Relaxed structures from a DFT study of As on Al's site at the As core of the 30° Shockley partial in AlAs (F-43m)

They can include metastable forms and reference structures, such as a clean host or a free molecule. Learned potentials proposed many of the starting structures, and made any amorphous part.

The defect in the dipole's cell (Al287As289, charge -2), relaxed in r2SCAN:
576
Lattice="21.4726 -19.6914 0.9582 20.3661 19.6914 -0.876 0 0 16.0645" pbc="T T T"
As 12.514 9.441 -0.392
Al 14.852 10.239 -0.261
Al 28.774 10.268 -0.307
As 17.209 6.14 -0.214
As 24.184 6.138 -0.175
Al 19.532 6.951 -0.177
Al 26.496 6.96 -0.229
As 19.519 9.412 -0.188
As 26.47 9.417 -0.23
Al 21.84 10.233 -0.18
As 14.882 12.702 -0.23
Al 17.217 13.512 -0.15
Al 24.175 13.522 -0.17
Al 24.247 3.68 -0.12
As 21.855 12.693 -0.141
As 17.283 15.971 -0.057
As 24.224 15.979 -0.089
Al 15.109 0.414 0.04
Al 22.057 0.401 0.03
Al 19.619 16.804 -0.029
As 12.812 -0.433 0.079
As 17.588 -3.694 0.211
Al 26.905 -2.858 0.221
Al 12.938 -2.893 0.318
Al 10.717 -6.174 0.449
As 10.671 -3.74 0.423
As 31.692 -3.591 0.368
Al 31.671 -6.076 0.468
As 8.405 -6.983 0.603
Al 6.178 -2.865 0.732
Al 34.049 -2.818 0.829
As 6.338 -0.408 0.901
Al 4.05 0.419 0.96
As 41.268 -0.425 1.092
Al 38.975 0.408 1.145
As 34.21 -0.376 1.232
As 4.255 2.88 1.205
Al 6.62 3.665 1.269
As 6.662 6.14 1.366
As 11.312 2.999 1.488
Al 34.544 3.746 1.481
As 34.586 6.193 1.516
Al 9.002 6.949 1.524
As 32.234 3.021 1.636
Al 11.346 10.274 1.598
Al 13.668 3.688 1.735
As 13.694 6.155 1.686
Al 29.952 7.018 1.659
As 29.935 9.462 1.68
As 9.569 -0.474 1.796
Al 27.717 3.688 1.827
As 20.699 6.131 1.838
As 27.659 6.149 1.771
Al 16.024 6.956 1.779
Al 23.017 6.953 1.832
As 16.024 9.42 1.759
As 22.998 9.412 1.825
Al 18.352 10.232 1.818
Al 25.315 10.24 1.787
As 25.322 12.697 1.825
As 30.077 -0.426 1.916
As 18.433 2.853 1.881
As 25.413 2.862 1.891
Al 20.752 3.671 1.898
As 18.377 12.693 1.858
Al 20.703 13.516 1.877
Al 23.095 16.813 1.943
As 23.251 -0.422 2.036
Al 18.554 0.396 2.042
Al 25.554 0.405 2.001
As 20.765 15.976 1.966
As 16.244 -0.425 2.084
As 18.76 -16.82 2.215
Al 21.078 -15.992 2.178
As 21.079 -3.695 2.183
Al 16.402 -2.881 2.21
Al 23.393 -2.877 2.182
As 11.785 0.495 2.194
As 21.147 -13.53 2.253
Al 16.53 -12.697 2.312
Al 23.473 -12.71 2.259
As 16.536 -10.245 2.336
As 23.494 -10.247 2.285
Al 18.847 -9.426 2.291
Al 25.823 -9.434 2.323
As 18.825 -6.97 2.274
As 25.813 -6.971 2.295
Al 21.138 -6.151 2.253
As 14.112 -3.722 2.32
As 28.096 -3.684 2.268
Al 30.419 -2.827 2.304
Al 32.21 0.669 2.303
Al 14.173 -6.168 2.351
Al 28.139 -6.142 2.361
As 30.493 -10.26 2.455
Al 11.884 -9.419 2.453
As 11.858 -6.967 2.466
As 32.841 -6.937 2.508
Al 9.616 -2.818 2.465
Al 7.268 -6.154 2.632
Al 35.187 -6.156 2.726
As 7.314 -3.706 2.707
As 35.243 -3.695 2.818
Al 37.601 -2.887 2.917
Al 7.619 0.419 2.928
As 2.895 -0.413 2.969
Al 0.593 0.414 3.033
As 37.815 -0.433 3.128
Al 35.515 0.369 3.224
As 7.792 2.863 3.304
As 35.664 2.85 3.447
Al 10.163 3.612 3.531
Al 33.427 7.003 3.537
As 10.172 6.101 3.572
As 12.512 9.425 3.631
Al 31.139 3.827 3.676
As 31.098 6.259 3.663
Al 12.501 6.944 3.676
Al 28.775 10.249 3.707
As 14.876 2.809 3.783
As 28.882 2.862 3.823
As 17.191 6.112 3.8
As 24.184 6.135 3.836
Al 19.518 6.936 3.839
Al 26.495 6.961 3.783
As 19.512 9.4 3.827
As 26.467 9.415 3.785
Al 14.847 10.235 3.757
Al 21.835 10.227 3.836
As 14.874 12.703 3.788
Al 24.175 13.518 3.848
As 21.935 2.855 3.912
Al 17.212 3.643 3.86
Al 24.242 3.677 3.89
As 21.854 12.688 3.876
Al 17.21 13.512 3.868
As 24.231 15.979 3.932
As 19.773 -0.423 4.04
As 26.685 -0.419 4.041
Al 22.072 0.398 4.025
Al 28.988 0.385 3.961
As 17.271 15.972 3.966
Al 19.609 16.805 3.985
Al 15.038 0.342 4.104
As 22.233 -16.813 4.176
Al 17.602 -16.002 4.237
Al 24.57 -15.993 4.18
As 17.596 -3.703 4.211
As 24.575 -3.698 4.211
Al 19.899 -2.878 4.177
Al 26.895 -2.865 4.243
As 17.672 -13.538 4.304
As 24.634 -13.527 4.266
Al 19.987 -12.712 4.268
Al 26.972 -12.717 4.325
As 20.005 -10.25 4.295
As 26.998 -10.245 4.344
Al 22.325 -9.43 4.289
As 15.351 -6.991 4.344
As 22.309 -6.971 4.268
Al 17.654 -6.158 4.28
Al 24.632 -6.156 4.289
As 13.061 -10.246 4.429
Al 15.374 -9.438 4.353
Al 29.331 -9.418 4.442
As 29.343 -6.939 4.393
As 31.704 -3.584 4.38
Al 12.993 -3.041 4.414
As 12.831 -0.669 4.368
Al 10.69 -6.161 4.496
Al 31.675 -6.074 4.483
As 10.649 -3.705 4.523
As 8.393 -7 4.624
Al 6.193 -2.881 4.748
Al 34.084 -2.85 4.83
As 6.402 -0.419 4.917
Al 32.275 0.668 4.891
Al 4.09 0.415 4.984
As 41.237 -0.422 5.098
Al 38.936 0.408 5.17
As 4.259 2.878 5.229
As 34.411 -0.443 5.264
Al 6.611 3.686 5.302
As 6.659 6.153 5.389
Al 34.564 3.75 5.475
As 34.592 6.196 5.523
Al 9.004 6.942 5.55
As 11.38 2.727 5.635
Al 11.344 10.27 5.614
As 32.274 2.998 5.655
As 13.681 6.1 5.708
Al 29.945 7.016 5.691
As 29.933 9.454 5.703
Al 13.706 3.619 5.774
Al 27.706 3.688 5.815
As 27.653 6.147 5.784
Al 16.013 6.93 5.793
Al 23.017 6.946 5.845
As 16.014 9.398 5.773
As 22.991 9.403 5.841
Al 18.344 10.219 5.832
Al 25.307 10.22 5.805
As 25.3 12.672 5.848
As 18.441 2.853 5.883
As 25.404 2.861 5.902
Al 20.757 3.671 5.907
As 20.7 6.129 5.852
As 18.37 12.681 5.87
Al 20.696 13.509 5.891
As 30.269 -0.361 5.96
Al 18.623 0.398 6.041
Al 25.521 0.404 6.027
As 20.755 15.969 5.976
Al 23.081 16.811 5.956
As 16.344 -0.44 6.064
As 23.227 -0.425 6.054
As 18.749 -16.82 6.231
Al 21.072 -15.992 6.193
As 21.075 -3.696 6.198
Al 16.447 -2.897 6.226
Al 23.388 -2.878 6.198
As 21.143 -13.529 6.268
Al 16.534 -12.696 6.325
Al 23.469 -12.707 6.274
As 23.493 -10.243 6.3
Al 18.846 -9.427 6.306
Al 25.824 -9.429 6.343
As 18.823 -6.971 6.289
As 25.82 -6.962 6.312
Al 21.136 -6.152 6.269
As 28.119 -3.662 6.281
Al 30.448 -2.791 6.316
Al 11.662 0.312 6.28
As 16.535 -10.246 6.354
As 11.89 -7.035 6.447
Al 14.21 -6.246 6.392
Al 28.148 -6.128 6.377
As 14.195 -3.82 6.374
As 30.493 -10.267 6.474
Al 11.895 -9.47 6.453
As 32.837 -6.939 6.525
Al 9.557 -3.015 6.646
Al 7.245 -6.206 6.658
Al 35.181 -6.157 6.751
As 7.241 -3.765 6.752
As 35.228 -3.695 6.857
Al 37.582 -2.88 6.939
As 2.87 -0.414 6.958
Al 0.577 0.415 7.023
Al 7.374 0.411 7.047
As 37.762 -0.421 7.17
As 9.556 -0.623 7.314
Al 35.464 0.434 7.303
As 7.776 2.847 7.321
As 35.659 2.892 7.474
Al 10.173 3.569 7.587
As 10.172 6.066 7.581
Al 33.429 6.982 7.554
As 12.509 9.413 7.643
Al 31.115 3.757 7.668
As 31.108 6.204 7.671
Al 12.5 6.93 7.69
Al 28.772 10.241 7.728
As 14.955 2.846 7.818
As 28.846 2.884 7.83
As 17.21 6.135 7.816
Al 26.495 6.95 7.802
As 19.513 9.407 7.844
As 26.466 9.404 7.803
Al 14.845 10.223 7.771
As 14.875 12.689 7.801
Al 29.019 0.436 7.913
As 21.938 2.856 7.928
Al 17.27 3.675 7.878
Al 24.247 3.678 7.907
As 24.182 6.134 7.854
Al 19.533 6.948 7.854
Al 21.834 10.226 7.853
As 21.841 12.684 7.894
Al 17.209 13.505 7.879
Al 24.159 13.508 7.869
As 26.717 -0.407 8.029
As 17.271 15.965 7.971
As 24.187 15.964 7.953
Al 19.605 16.801 7.997
As 19.784 -0.422 8.072
Al 15.237 0.4 8.068
Al 22.078 0.4 8.055
As 22.226 -16.813 8.19
Al 24.562 -15.989 8.199
As 17.615 -3.707 8.241
As 24.579 -3.689 8.225
Al 19.913 -2.877 8.201
As 13.001 -0.479 8.189
Al 17.605 -15.992 8.257
As 17.67 -13.53 8.324
As 24.629 -13.525 8.28
Al 19.985 -12.707 8.283
As 20.004 -10.246 8.312
Al 22.323 -9.426 8.304
As 22.309 -6.965 8.284
Al 17.663 -6.163 8.304
Al 24.632 -6.149 8.304
Al 13.025 -2.945 8.34
Al 26.901 -2.856 8.25
Al 26.968 -12.721 8.352
As 26.995 -10.249 8.364
Al 15.378 -9.463 8.386
As 15.369 -7.021 8.394
As 29.339 -6.942 8.409
As 31.691 -3.592 8.4
As 13.06 -10.265 8.451
Al 29.327 -9.421 8.457
Al 10.756 -6.316 8.499
Al 31.669 -6.078 8.5
As 10.785 -3.91 8.517
As 8.407 -7.012 8.642
Al 6.128 -2.882 8.783
Al 34.048 -2.818 8.859
As 6.191 -0.422 9.004
Al 3.942 0.429 9.027
As 41.247 -0.426 9.097
Al 38.96 0.408 9.163
As 34.212 -0.375 9.262
As 4.236 2.882 9.252
Al 6.611 3.653 9.337
As 6.655 6.129 9.411
Al 34.543 3.745 9.514
As 34.585 6.192 9.552
Al 9.001 6.927 9.558
Al 11.343 10.265 9.627
As 11.435 2.803 9.667
As 32.233 3.02 9.669
As 13.701 6.133 9.724
Al 29.952 7.006 9.693
As 29.941 9.447 9.714
Al 13.754 3.665 9.794
As 27.658 6.143 9.804
Al 16.031 6.948 9.811
As 16.02 9.412 9.792
Al 25.312 10.227 9.82
As 9.62 -0.637 9.882
As 30.076 -0.424 9.95
As 18.459 2.862 9.91
As 25.411 2.861 9.923
Al 20.771 3.678 9.926
Al 27.716 3.684 9.86
As 20.706 6.136 9.869
Al 23.022 6.952 9.863
As 22.996 9.408 9.857
Al 18.348 10.226 9.85
As 18.365 12.686 9.89
As 25.31 12.68 9.858
Al 20.689 13.508 9.911
Al 25.555 0.405 10.037
As 20.733 15.966 9.998
Al 23.053 16.806 9.98
As 16.355 -0.424 10.109
As 23.252 -0.42 10.074
Al 11.813 0.387 10.12
Al 18.635 0.408 10.074
As 18.75 -16.82 10.245
Al 21.067 -15.988 10.207
As 21.084 -3.693 10.222
Al 16.455 -2.881 10.243
Al 23.397 -2.874 10.217
As 21.139 -13.526 10.283
Al 23.463 -12.705 10.288
As 23.488 -10.243 10.315
Al 18.847 -9.427 10.327
As 18.829 -6.97 10.315
As 25.809 -6.966 10.327
Al 21.141 -6.151 10.289
As 28.092 -3.678 10.298
Al 30.418 -2.825 10.335
Al 32.211 0.668 10.336
Al 16.53 -12.704 10.352
As 16.539 -10.254 10.387
Al 25.816 -9.429 10.357
Al 14.198 -6.185 10.392
Al 28.134 -6.135 10.388
As 14.171 -3.73 10.354
As 30.492 -10.277 10.481
Al 11.908 -9.487 10.487
As 11.911 -7.058 10.502
As 32.838 -6.943 10.538
Al 9.603 -3.038 10.477
Al 7.256 -6.188 10.668
As 7.269 -3.743 10.745
Al 35.184 -6.16 10.757
As 35.24 -3.698 10.849
Al 37.596 -2.889 10.948
As 2.782 -0.421 11.001
Al 7.557 0.328 10.987
Al 0.514 0.42 11.061
As 37.816 -0.434 11.158
Al 35.516 0.37 11.256
As 7.825 2.792 11.328
As 35.661 2.851 11.482
Al 10.189 3.591 11.614
As 10.174 6.087 11.591
Al 33.432 6.997 11.582
Al 31.139 3.827 11.711
As 31.1 6.259 11.7
Al 12.503 6.942 11.707
As 12.511 9.423 11.659
Al 28.781 10.25 11.739
As 14.955 2.863 11.842
As 17.214 6.14 11.834
Al 26.499 6.962 11.817
As 26.472 9.416 11.817
Al 14.847 10.235 11.789
As 14.871 12.702 11.82
As 21.94 2.859 11.948
As 28.882 2.863 11.858
Al 17.273 3.68 11.899
Al 24.247 3.68 11.925
As 24.188 6.138 11.87
Al 19.537 6.952 11.871
As 19.518 9.411 11.86
Al 21.839 10.23 11.869
As 21.849 12.688 11.907
Al 17.207 13.511 11.902
Al 24.167 13.515 11.88
Al 28.988 0.386 11.996
As 17.263 15.971 12
As 24.206 15.97 11.955
Al 19.598 16.804 12.024
As 19.785 -0.416 12.1
As 26.685 -0.416 12.078
Al 15.16 0.411 12.08
Al 22.083 0.403 12.072
As 22.209 -16.81 12.207
Al 24.545 -15.98 12.216
As 24.575 -3.694 12.248
Al 19.91 -2.872 12.22
As 12.888 -0.427 12.188
Al 17.599 -16.003 12.272
As 17.671 -13.54 12.344
As 24.621 -13.518 12.295
Al 19.985 -12.711 12.302
As 20.004 -10.249 12.332
Al 22.324 -9.429 12.324
As 22.309 -6.969 12.305
Al 17.661 -6.15 12.323
Al 24.632 -6.152 12.324
As 17.608 -3.694 12.263
Al 12.986 -2.89 12.338
Al 26.895 -2.863 12.278
Al 26.962 -12.718 12.362
As 26.994 -10.245 12.373
Al 15.374 -9.428 12.399
As 15.356 -6.975 12.4
As 29.34 -6.929 12.415
As 31.705 -3.581 12.41
As 13.069 -10.255 12.489
Al 29.323 -9.404 12.456
Al 10.739 -6.225 12.499
Al 31.674 -6.071 12.51
As 10.73 -3.795 12.492
As 8.413 -6.999 12.652
Al 6.151 -2.861 12.786
Al 34.085 -2.849 12.863
As 6.228 -0.406 12.937
Al 32.28 0.667 12.925
Al 3.97 0.426 12.994
As 41.217 -0.423 13.15
Al 38.922 0.406 13.212
As 4.237 2.882 13.248
As 34.417 -0.443 13.299
Al 6.614 3.639 13.323
As 6.657 6.126 13.405
Al 34.566 3.751 13.515
Al 8.981 6.985 13.538
As 34.594 6.198 13.57
Al 11.343 10.279 13.639
As 9.443 -0.563 13.716
As 11.409 2.838 13.683
As 32.276 2.998 13.689
As 13.7 6.141 13.74
Al 29.948 7.026 13.725
As 29.938 9.467 13.739
Al 13.731 3.672 13.812
As 27.656 6.152 13.819
Al 16.029 6.953 13.827
As 16.023 9.417 13.806
Al 25.314 10.233 13.836
As 18.452 2.864 13.932
As 25.405 2.864 13.938
Al 20.767 3.677 13.947
Al 27.708 3.693 13.851
As 20.707 6.136 13.887
Al 23.024 6.953 13.879
As 22.998 9.411 13.873
Al 18.352 10.229 13.866
As 18.375 12.689 13.904
As 25.314 12.686 13.871
Al 20.7 13.514 13.925
As 30.272 -0.36 13.993
As 20.758 15.972 14.01
Al 23.084 16.812 13.988
As 16.304 -0.413 14.12
As 23.227 -0.422 14.101
Al 11.586 0.392 14.116
Al 18.601 0.409 14.089
Al 25.522 0.407 14.067
Al 21.063 -15.99 14.229
As 21.076 -3.693 14.242
Al 23.389 -2.876 14.237
As 18.743 -16.823 14.266
As 21.141 -13.528 14.303
Al 23.467 -12.705 14.309
As 23.495 -10.241 14.333
Al 18.848 -9.423 14.344
As 18.824 -6.967 14.331
As 25.822 -6.96 14.344
Al 21.138 -6.15 14.307
As 28.121 -3.661 14.313
Al 16.428 -2.87 14.26
Al 30.45 -2.79 14.349
Al 16.534 -12.693 14.363
As 16.537 -10.24 14.395
Al 25.825 -9.426 14.373
Al 14.181 -6.148 14.405
Al 28.15 -6.127 14.407
As 14.133 -3.687 14.367
As 30.484 -10.234 14.48
Al 11.897 -9.443 14.503
As 11.887 -7.002 14.508
Al 9.557 -2.86 14.465
As 32.837 -6.932 14.554
Al 7.258 -6.171 14.676
Al 35.182 -6.153 14.784
As 7.273 -3.732 14.751
As 35.229 -3.693 14.891
Al 37.583 -2.88 14.978
As 2.857 -0.415 15.013
Al 7.578 0.352 14.955
Al 0.571 0.416 15.075
As 37.766 -0.422 15.218
Al 35.467 0.432 15.343
As 7.791 2.825 15.333
As 35.662 2.89 15.51
Al 10.11 3.725 15.547
As 10.148 6.188 15.564
Al 33.426 7.002 15.594
Al 31.117 3.763 15.701
As 31.109 6.212 15.705
Al 12.498 6.964 15.715
Al 29.022 0.438 15.945
As 14.931 2.865 15.861
As 28.849 2.887 15.863
Al 17.253 3.678 15.918
As 21.936 2.857 15.968
As 19.752 -0.419 16.119
As 26.722 -0.408 16.063
As 22.225 -16.812 16.22
Al 24.563 -15.988 16.226
Al 19.893 -2.874 16.235
Al 17.608 -15.993 16.294
As 24.632 -13.524 16.312
Al 19.989 -12.708 16.32
As 20.009 -10.247 16.345
Al 22.328 -9.428 16.34
As 22.314 -6.968 16.318
Al 17.65 -6.15 16.336
Al 24.636 -6.15 16.337
As 24.583 -3.691 16.259
As 17.674 -13.531 16.357
Al 26.974 -12.725 16.369
As 26.998 -10.251 16.389
Al 15.366 -9.427 16.408
As 15.343 -6.975 16.403
As 29.34 -6.94 16.44
As 13.053 -10.238 16.501
Al 29.329 -9.418 16.485
